Computed values

With r²SCAN+rVV10, we obtain for HgOSc3 (Pm-3m) an enthalpy of formation of -1.67 eV per atom.
Calculations on GaLa3O6 (Cmc2_1) with HSE06 yield a calculated minimum direct energy gap of 5.65 eV.
Calculations on NTi2Zn (Cmcm) with r²SCAN (remark: −1.95 eV on another face) yield a r2SCAN Ead(OH) of -1.498 eV.
Calculations on chalcopyrite GeMgSb2 with the study of doping limits (r²SCAN+rVV10, against HSE06's band edges) yield a depth of the n-type pinning level below the bottom of the conduction band of 0.133 eV and an E_pin(p-type) − E_VBM of -0.10 eV.
With GGA-PBEsol, we obtain for Ca5Ga2N4 (Cmce) an atomic volume of 17.1 Å3/atom.
Calculations on a (001) slab of GaNi6Te2 (I4mm) with RPA, on RPBE's structures yield an adsorption energy of CO in the random phase approximation of -0.88 eV.
Calculations on Ag2O3 (Fdd2) with r²SCAN yield a theoretical density of 7.00 g/cm^3, a ΔE vs. competing phases of 86 meV atom⁻¹ and an atomization energy per atom of 2.90 eV per atom. In experiments on Ag2O3 (Fdd2), the density is 7.084 g/cm³.
Calculations on AlF5Ra (P2_12_12_1) with r²SCAN yield an atomic volume of 14.2 Å3/atom.